First-principles data

Crystal & Space group & Functional & Average imaginary part of the interband relative permittivity (800–2500 nm) \\
\hline
AgPt$_2$Ti$_2$ & P4/mbm & r²SCAN & 36 \\
NpSiH & Cmcm & r²SCAN & 28 \\
Zr$_4$C$_3$ & C2/m & r²SCAN & 22 \\
Mg2AgSn & P4/mmm & r²SCAN & 17 \\
VRu2Be & P4/mmm & r²SCAN & 26 \\
AuAgZr$_4$C$_2$ & Amm2 & r²SCAN & 30 \\
RuLaAsF & P4/nmm & r²SCAN & 6.5 \\
UCuP2 & I4/mmm & r²SCAN & 21 \\
Al$_3$PdY$_3$Si$_2$ & P$\bar{6}$2m & r²SCAN & 20 \\
RhCoTi$_2$ & P4/mmm & r²SCAN & 29 \\
RuSe & P4/nmm & r2SCAN+rVV10 & 7.4 \\
HfTi2Ir3 & P4/mmm & r²SCAN & 37 \\
InRu$_2$Nb$_2$ & Cmcm & r²SCAN & 36 \\
Ti$_3$HfAs$_2$P$_2$ & P3m1 & r²SCAN & 34 \\
HoWC2 & Pnma & r²SCAN & 26 \\
BiPd$_6$Ce & P4/mmm & r²SCAN & 40 \\
ordered Hf$_{0.5}$Ti$_{2.5}$Fe$_2$ & P4/mmm & r²SCAN & 32 \\
AuAg$_6$Ge & Amm2 & r²SCAN & 63 \\
Sc2RuGeSi & C2/m & r²SCAN & 28 \\
BiGaSr$_2$Sb & Pmmn & r2SCAN+rVV10 & 3.9 \\
Ag$_2$Ca$_5$Si$_2$ & Cmce & r²SCAN & 23 \\
Zr$_2$Te$_3$ & R$\bar{3}$ & r2SCAN+rVV10 & 19 \\
Ca2Ni2Sn3 & C2/m & r²SCAN & 26 \\
Sc$_4$CSe$_2$S & P2/m & r²SCAN & 11 \\